the reaction SiBrI2* → SiI2* + Br* on Si-terminated TiSi(210) (axes b < c < a) / rev-vdW-DF2 (remark: this method missed its lab check; no saddle was found on the path) / activation energy along the proposed path, from the adsorbed reactant 0.04 eV
decomposition of SiCl2N(CH3)2* to N(CH3)2* + SiCl2* on the Si-terminated (10-11) facet of hexagonal-phase MoSi2 / r²SCAN+rVV10//rev-vdW-DF2 (remark: the same calculation in rev-vdW-DF2 missed its lab check; no saddle was found on the path) / activation energy along the proposed path, from the adsorbed reactant 0.53 eV
reaction Ru(Me-amd)* → Ru* + Me-amd* on Ru(10-15), Me-amd: N,N'-dimethylacetamidinate / optB88-vdW//rev-vdW-DF2 (remark: the same calculation in rev-vdW-DF2 missed its lab check; no saddle was found on the path) / activation energy along the proposed path, from the adsorbed reactant 0.22 eV
reaction Ni(tmeda)Cl* → Ni(tmeda)* + Cl* on Al/Ni-terminated NiAl(110), tmeda: tetramethylethylenediamine / r²SCAN+rVV10//rev-vdW-DF2 (remark: the same calculation in rev-vdW-DF2 missed its lab check; no saddle, as the path falls straight to the products) / activation energy along the proposed path, from the adsorbed reactant 0.16 eV
reaction AlH3(N(CH3)3)* → AlH3* + N(CH3)3* on Al-terminated θ-CuAl2(001) precovered with 1.1 dmap per nm², 1.83 nm² cell, dmap: 1-dimethylamino-2-propoxide / RPBE//rev-vdW-DF2 (remark: the surface itself rearranges; no saddle was found on the path) / activation energy along the proposed path, from the adsorbed reactant 0.63 eV / maximum energy along the proposed reaction path, relative to the gas-phase reactant -0.18 eV
SiH2Cl2* dissociation to SiH2Cl* + Cl* on Si-terminated IrSi(011) (cell axes ordered b < a < c) / rev-vdW-DF2 (remark: this method missed its lab check; no saddle was found on the path; further bonds break past the saddle) / activation energy along the proposed path, from the adsorbed reactant 0.02 eV / maximum energy along the proposed reaction path, relative to the gas-phase reactant -0.42 eV
H atom transfer from adsorbed NbH3 to the Si-terminated NbSi2(10-12) surface, leaving NbH2* / RPBE//rev-vdW-DF2 (remark: the surface itself rearranges; no saddle, and the path may rise further) / activation energy along the proposed path, from the adsorbed reactant 0.08 eV
decomposition of surface-bound SiFCH3 to SiCH3* and F* on Ru/Si-terminated CsCl-type RuSi (110) / rev-vdW-DF2 (remark: this method missed its lab check; no saddle, and the path may rise further; the top lies below the separated reactants or products) / activation energy along the proposed path, from the adsorbed reactant 0.66 eV
surface decomposition of WO2I2* to WOI2* + O* on the Si termination of tetragonal-phase WSi2(112) / r²SCAN+rVV10//rev-vdW-DF2 (remark: the same calculation in rev-vdW-DF2 missed its lab check; the surface itself rearranges; an earlier saddle may be higher; no saddle was found on the path) / activation energy along the proposed path, from the adsorbed reactant 0.37 eV / maximum energy along the proposed reaction path, relative to the gas-phase reactant -3.10 eV
elementary step Al(C2H5)3* → Al(C2H5)2* + C2H5* over the Al termination of RuAl(100) covered by an additional 14.9 Al atoms per nm², 1.07 nm² cell / rev-vdW-DF2 (remark: this method missed its lab check on clean surfaces' barriers; an adsorbed state may be short-lived; the layer is metastable; no saddle, as the path falls straight to the products; the top lies below the separated reactants or products) / activation energy along the proposed path, from the adsorbed reactant -0.01 eV
H atom transfer from adsorbed SiH3N(CH3)2 to the Si-terminated Mo5Si3(110) surface, leaving SiH2N(CH3)2* / rev-vdW-DF2 (remark: this method missed its lab check; no saddle was found on the path) / activation energy along the proposed path, from the adsorbed reactant 0.00 eV / maximum energy along the proposed reaction path, relative to the gas-phase reactant -1.50 eV
*SiHCH3 → *SiCH3 + *H over Ni(111) / r²SCAN+rVV10//rev-vdW-DF2 (remark: the same calculation in rev-vdW-DF2 missed its lab check; a stray imaginary mode, so a lower structure may lie near; no saddle was found on the path) / activation energy along the proposed path, from the adsorbed reactant 0.00 eV
ligand-dissociation step Rh(cyclo[CCHCHCHCH])(C2H4)2* ⟶ Rh(C2H4)2* + cyclo[CCHCHCHCH]* at the Rh(211) surface / r²SCAN+rVV10//rev-vdW-DF2 (remark: the same calculation in rev-vdW-DF2 missed its lab check; no saddle, and the path may rise further; the slab's lower magnetic state isn't used) / activation energy along the proposed path, from the adsorbed reactant 0.87 eV
Ni(CO)4* dissociation to Ni(CO)3* + CO* on Si-precovered NiSi(111) (Ni/Si termination, 5.2 Si adatoms nm⁻²), 1.16 nm² cell / r²SCAN+rVV10//rev-vdW-DF2 (remark: the same calculation in rev-vdW-DF2 missed its lab check on clean surfaces' barriers; the surface itself rearranges; an adsorbed state may be short-lived; the barrier may be far too high, as the top wasn't joined to the reactant; no saddle, as the path falls straight to the products) / activation energy along the proposed path, from the adsorbed reactant 0.38 eV
reaction Al(N(CH3)2)(CH3)2* → Al(N(CH3)2)(CH3)* + CH3* on Al-terminated γ-TiAl(110) / rev-vdW-DF2 (remark: this method missed its lab check; no saddle was found on the path; the top lies below the separated reactants or products) / activation energy along the proposed path, from the adsorbed reactant -0.05 eV / maximum energy along the proposed reaction path, relative to the gas-phase reactant -1.81 eV
Al(CH3)Br* dissociation into AlBr* and CH3* on W(110) / rev-vdW-DF2 (remark: this method missed its lab check; a bond is so stretched that an adsorbate may be little more than its pieces; the barrier may be far too high, as the path may not begin at the reactant's lowest pose; no saddle, as the path falls straight to the products) / activation energy along the proposed path, from the adsorbed reactant 0.43 eV
dissociation of adsorbed Al(C2H5)(CH3) into adsorbed Al(CH3) and C2H5 on the Al-terminated Al3Ti(110) surface / RPBE//rev-vdW-DF2 (remark: no saddle, as the path falls straight to the products) / activation energy along the proposed path, from the adsorbed reactant 0.09 eV
the reaction Mo((CH3)3CN)(N(CH3)2)* → Mo(N(CH3)2)* + (CH3)3CN* on Mo(110) / r²SCAN+rVV10//rev-vdW-DF2 (remark: the same calculation in rev-vdW-DF2 missed its lab check; no saddle was found on the path) / activation energy along the proposed path, from the adsorbed reactant 0.24 eV
SiI2N(C(CH3)(NCH3))(CH3)(a) fragmentation to SiIN(C(CH3)(NCH3))(CH3)(a) + I(a) on (111)-oriented NiSi2 with a terminating layer of Si / optB88-vdW//rev-vdW-DF2 (remark: the same calculation in rev-vdW-DF2 missed its lab check; no saddle was found on the path) / activation energy along the proposed path, from the adsorbed reactant 0.00 eV
Co(CO)(a) → Co(a) + CO(a) on the (100) face of CoSi exposing both Co and Si / rev-vdW-DF2 (remark: this method missed its lab check; no saddle, as the path falls straight to the products) / activation energy along the proposed path, from the adsorbed reactant 0.41 eV
COH* dissociation into OH* and C* on the Al/Sc-terminated Al3Sc(111) surface / r²SCAN+rVV10//rev-vdW-DF2 (remark: the same calculation in rev-vdW-DF2 missed its lab check; no saddle, as the path falls straight to the products) / activation energy along the proposed path, from the adsorbed reactant 0.38 eV
the reaction SiBr2CH3* → SiBrCH3* + Br* on Si-terminated C49-TiSi2(021) (axes a < c < b) / rev-vdW-DF2 (remark: this method missed its lab check; no saddle, as the path falls straight to the products) / activation energy along the proposed path, from the adsorbed reactant 0.29 eV
the reaction CHOH* → COH* + H* on Co(0001) / optB88-vdW//rev-vdW-DF2 (remark: the same calculation in rev-vdW-DF2 missed its lab check; no saddle was found on the path) / activation energy along the proposed path, from the adsorbed reactant 0.16 eV
opening of the surface-bound cyclo[BBB] ring into an adsorbed BBB chain on the (211) face of iridium / optB88-vdW//rev-vdW-DF2 (remark: the same calculation in rev-vdW-DF2 missed its lab check; no saddle, as the path falls straight to the products; the top lies below the separated reactants or products) / activation energy along the proposed path, from the adsorbed reactant -0.08 eV